DFT results

formula	case	method	remark	result
addition reaction MoO$_{2}$I$_{2}$ + H$_{2}$O → MoO(OH)$_{2}$I$_{2}$ in the gas phase	-	transition-state theory with Eckart tunneling on r²SCAN-D4//ωB97X-D3(BJ)	not checked against measurements; may be far slower at low pressure	log10 of the rate constant in cm³ molecule⁻¹ s⁻¹ (100 °C, high-pressure limit) -21.7; log10 of the rate constant in cm³ molecule⁻¹ s⁻¹ (200 °C, high-pressure limit) -20.1; log10 of the rate constant in cm³ molecule⁻¹ s⁻¹ (300 °C, high-pressure limit) -19.0; log10 of the rate constant in cm³ molecule⁻¹ s⁻¹ (400 °C, high-pressure limit) -18.2
Cl-covered Si(001)-2×1 with rebonded SB steps	reaction SiCl2(g) + Cl* → SiCl3* (insertion in a surface bond) at a surface Si atom that is rebonded to a step, 4.73 nm² cell	r²SCAN+rVV10	not checked against measurements	adsorption energy before reaction (negative if bound) -0.76 eV; reaction energy (from the separated reactants to the product) -2.06 eV
the gas-phase dissociation AlF3(C2H4)⁺ (in loosely held pieces) → AlF3⁺ + C2H4	-	ωB97M-V//ωB97X-D3(BJ)	not checked against measurements	dissociation energy at 0 K 4.34 eV
face-centered cubic Ba	at the r2SCAN equilibrium geometry	HSE06	this method found a gap on its coarse mesh, which may be false; the lattice has imaginary phonons at 295 K in one or more functionals	product ρλ of resistivity and mean free path (constant mean free path) 90.8 ×10⁻¹⁶ Ω m²